{"formula": "Zn(bipyridine)[Pt(CN)4] at −0.4% strain", "xc": "r²SCAN-D4", "binding of SO2 [kJ/mol]": 65.3, "binding of N2O [kJ/mol]": 30.4, "density [g/cm³]": 1.38, "largest sphere that passes [Å]": 4.0}